According to harmonic transition-state theory on RPBE//rev-vdW-DF2, the reaction Ni(tmeda)Cl2* → Ni(CH3N(CH2)CH2CH2N(CH3)CH3)Cl2* + H* on Al/Ni-terminated NiAl(110) precovered with 7.3 CH3 per nm² (1.64 nm² cell, tmeda: tetramethylethylenediamine) (remark: any barrier to entering the layer is left out; may be too fast, as any rise to the separated fragments isn't counted; may be bound too weakly, as this method favours another spin; further bonds break past the saddle) has a log10 γ (reaction probability per gas-phase collision with the surface, no blocking by the layer, 300 °C) of -24.1.